First-principles data

| formula | symmetry | functional | calculated electronic band gap [eV] |
|---|---|---|---|
| Bi₂MgPtO₆ | P2₁/c | DFT-r2SCAN | 1.81 |
| BaAuF | Pnma | DFT-r2SCAN | 0.94 |
| TeSe₂ | C2 | r2SCAN+D3 | 0.82 |
| CsGa₄As₃Se₂ | P4̄m2 | DD-r2SCANH with spin-orbit coupling | 1.65 |
| BaB₂Se₆ | Cmce | HSEsol | 2.62 |
| RbSc₂Cl₂F₅ | I4/mmm | DFT-HSE06 | 5.06 |
| Nb2Co3Be12Ga2 | R-3m | DFT-r2SCAN | 0.00 |
| K₂SiP₂ | Ibam | DFT-HSE06 | 1.97 |
| RaThF₆ | R3̄ | DFT-HSE06 | 9.03 |
| NaMnHO | I2₁2₁2₁ | DFT-HSE06 | 3.26 |
| ordered Na₀.₅Li₀.₅F | I4₁/amd | DFT-HSE06 | 9.59 |
| Na₄ScO₂F₃ | P6₃mc | DFT-HSE06 | 6.05 |
| TlMgAlBr₇ | P3̄ | r2SCAN+rVV10 | 1.77 |
| Ti₂O₃F₂ | Pbam | r2SCAN+rVV10 | 2.13 |
| PHCl₂ | P1̄ | r2SCAN+D4 | 2.98 |
| LiNiFeO₃ | P3m1 | DFT-r2SCAN | 0.29 |